First-principles data

compound  space group  system  theory  remark  result
Sr3Mg2Cu2As4  P-3m1  -  r2SCAN0  -  theoretical band gap E_g 1.83 eV
CrGeAl2  I4/mmm  under 20 GPa  PBEsol  -  volume strain ε_V -12.43 %
MnRh2Cu6  C2/m  -  HSE06  -  total magnetic moment per atom 0.53 μB/atom
C20H28Cl2O4  P2_1/c  -  rVV10  -  bulk modulus B 13 GPa
AgRu  P4/mmm  -  AM05  -  D(E) averaged from about 0.2 eV below to about 0.2 eV above E_F 1.396 states/eV per atom; mean magnitude of the group velocity on the Fermi surface 3.703 10⁵ m/s; largest local magnetic moment (spin contribution) 0.000 μB
PdAuAg2  P-3m1  -  r2SCAN  doubtful: two programs disagree under PBEsol  mass density 10.74 g/cc
Mo2Ru7Co  P3m1  -  PET-OMat-S (machine-learned potential)  -  stiffness matrix element C44 121.1 GPa; Poisson's ratio (Voigt–Reuss–Hill average) 0.288; longitudinal sound speed in the polycrystalline material 6.145 km/s; shear sound speed (polycrystalline) 3.352 km/s; Debye temperature Θ_D from the average sound velocity 463.2 K
Cu2InSn  Cmmm  -  LAK  doubtful: it includes the strain energy of another functional's geometry  heat of formation 0.27 eV/atom
Mg2Ge2P3As  Pm  -  WC  doubtful: it includes the strain energy of another functional's geometry  heat of formation -0.19 eV/atom
MoPd7  I4/mmm  -  HSE06  without LO-TO splitting  top zone-centre optical mode 221 cm^-1
spinel CdGa2O4  -  under 4 GPa  r2SCAN  -  conduction-band effective mass 0.24 m₀
HfSi4C4Sn  Cm  -3% biaxial strain in the (001) plane  r2SCAN  -  lattice constant a 9.944 Å; unit cell dimension b 3.063 Å; c 8.760 Å; mass density 5.697 g/cc; average nearest-neighbor distance ⟨d_NN⟩ 1.912 Å; minimum first-shell distance around Si 1.812 Å
YScAu2Si2  P3m1  under 4 GPa  mBEEF  -  atomic volume 18.2 Å³ per atom
PdAgF4  C2/m  -  PBEsol  -  bulk modulus B 68 GPa
Ti2SSe3  P2/m  -  HSE06  doubtful: it includes the strain energy of another functional's geometry  energy relative to the ordered Pmm2 structure -6.522 meV per atom
ScCr2AlO6  R3  -  LDA+U  -  G_H 114.2 GPa; E_VRH 295.0 GPa; stiffness matrix element C11 391.6 GPa; stiffness matrix element C12 181.1 GPa; stiffness matrix element C13 162.8 GPa; stiffness matrix element C33 340.5 GPa